With r2SCAN, we obtain for Y₆RhAg₅ (#65) an occupation n_4d per Y atom of 2.1, an occupied Y 4d band centre relative to E_F of -1.95 eV, an occupation n_4d per Rh atom of 8.4, an occupied Rh 4d band centre relative to E_F of -2.33 eV, an occupation n_4d per Ag atom of 9.7 and an occupied Ag 4d band centre relative to E_F of -5.25 eV.
Calculations on Cs2Be2AsP (Cm) with r²SCAN+rVV10 yield an average volume per atom of 28 Å3/atom.